wurtzite aluminum nitride in P63mc, #186, scandium–scandium defect pair (Sc_{Al}–Sc_{Al}), charge 0, atom: N with 2 Al at 1.85 to 1.86 Å and 2 Sc at 2.03 to 2.06 Å, 2.0 Å from the defect
functional: r2SCAN ΔSCF
remark: such values missed their lab check
N 1s binding energy shift with respect to the pristine bulk: -0.56 eV
initial-state contribution to the N 1s core-level shift relative to the perfect crystal: -0.25 eV
ΔEB(N 1s) due to final-state effects (vs. the pristine host): -0.31 eV

B3-type AlN with cation-site occupancies of 4.17% Li and 4.17% Ta, σ = 0, single SQS configuration, Al44Li2Ta2N48
functional: DFT (r2SCAN)
remark: not checked against measurements
unit-cell parameter a: 4.399 Å

a (110) superlattice of perovskite CaTiO3 and CaZrO3, 1 and 1 cation planes in turn, stress-free
functional: HSE06 on r2SCAN+rVV10 geometries
remark: not checked against measurements
formation energy relative to 0.5 perovskite CaTiO3 + 0.5 perovskite CaZrO3: 77.0 meV per formula unit

interstitial H near the interface of HfO2 on Ge(001), 5.3 Å into the Ge from interface 2, the lower (001) face of Ge against HfO2, bonded to 2 Ge at charge +1, bonded to 1 Ge at charge -1
functional: hybrid DFT (HSE06)
remark: one site in one model
total spin moment in charge state 0: 1 μB
H–Ge bond length, the shortest bond of the H atom, in charge state 0: 1.677 Å
IAO charge of the H atom, charge state 0: -0.07 e
Hirshfeld spin moment of the Ge atom carrying the most spin, charge state 0: 0.25 μB